Computed values

Rh2Pt5 (space group C2/m), (100) surface, 8.6 Å film
functional: GGA-PBEsol
work function φ: 5.08 eV

La$_{2}$IrPd (space group Fm$\bar{3}$m, cubic), (110) slab, film thickness 7.6 Å
functional: HSE
work function φ: 2.93 eV

KOsOBr4 (space group C2/m), sheet, 1 layer
functional: vdW-DF-cx
remark: doubtful
work function φ: 6.21 eV

MgIrGe (space group P4/nmm, tetragonal), (100) slab, film thickness 12.2 Å
functional: TM
remark: doubtful: the k-mesh, or the interpolation on it, may be too coarse
work function φ: 4.27 eV

Y4HfN5 (space group I4/m), (110) surface, 21.3 Å film
functional: r2SCAN+SOC
work function φ: 1.83 eV

La$_{2}$Rh$_{2}$Pd (space group Immm, orthorhombic), (100) slab, film thickness 6.9 Å
functional: r²SCAN
work function φ: 3.10 eV

La2Sb (space group Pnma), (110) surface, 8.1 Å film
functional: GGA-PBEsol
work function φ: 2.89 eV

Sn$_{3}$TeSe$_{8}$, phosphorus-for-selenium substitution (next to 3 Sn) in a sheet, 1/24 substitution
functional: GGA-PBEsol
work function φ: 5.68 eV

Mo2C (space group Pnnm), (010) surface, 5.2 Å film
functional: r²SCAN
work function φ: 3.63 eV
experiment: Mo2C (phase not stated): work function = 4.74 eV

ZrNbSb (space group Pnma, orthorhombic), (100) slab, film thickness 14.7 Å
functional: HSEsol
work function φ: 2.95 eV

ScSbSeTe2, Br substituting for Se in a sheet, 1 in 4
functional: HSE
remark: doubtful
work function φ: 4.03 eV

Cs2NaTiCl6 (space group Fm-3m), (110) surface, 14.6 Å film
functional: vdW-DF2
work function φ: 4.47 eV